2H-WSe2 [P63/mmc]
functional: a model fitted to full electron-phonon transport (PBEsol, on bands fitted to HSE06's, with spin-orbit coupling)
maximum n-type power factor (direction-averaged, from a model fitted to full matrix elements): 35 μW/(cm K²)

In₃AlO₆ [R3̄, #148], carriers: electrons
functional: a model fitted to full electron-phonon transport (PBEsol, on bands fitted to HSE06's)
maximum n-type power factor (direction-averaged, from a model fitted to full matrix elements): 5.4 μW/(cm K²)

CaGa₂O₄ [P2₁/m, #11], carriers: electrons
functional: a model fitted to full electron-phonon transport (PBEsol, on bands fitted to HSE06's)
maximum n-type power factor (direction-averaged, from a model fitted to full matrix elements): 3.9 μW/(cm K²)

InGaO₃ [R3̄, #148], carriers: electrons
functional: a model fitted to full electron-phonon transport (PBEsol, on bands fitted to HSE06's)
maximum n-type power factor (direction-averaged, from a model fitted to full matrix elements): 5.1 μW/(cm K²)

MgZn3Se4 [I-42m]
functional: a model fitted to full electron-phonon transport (PBEsol, on bands fitted to HSE06's)
maximum n-type power factor (direction-averaged, from a model fitted to full matrix elements): 4.8 μW/(cm K²)

K2PtH4 [P4/mmm], carriers: electrons
functional: a model fitted to full electron-phonon transport (PBEsol, on bands fitted to HSE06's, with spin-orbit coupling)
maximum n-type power factor (direction-averaged, from a model fitted to full matrix elements): 3.5 μW/(cm K²)

beta-SiC
functional: a model fitted to full electron-phonon transport (PBEsol, on bands fitted to HSE06's)
remark: not converged
maximum n-type power factor (direction-averaged, from a model fitted to full matrix elements): 140 μW/(cm K²)

WMoSe₄ [P6̄m2, #187], carriers: electrons
functional: a model fitted to full electron-phonon transport (PBEsol, on bands fitted to HSE06's, with spin-orbit coupling)
maximum n-type power factor (direction-averaged, from a model fitted to full matrix elements): 52 μW/(cm K²)

chalcopyrite CuGaS2 [I-42d], carriers: both
functional: a model fitted to full electron-phonon transport (PBEsol, on bands fitted to HSE06's)
maximum n-type power factor (direction-averaged, from a model fitted to full matrix elements): 9.2 μW/(cm K²)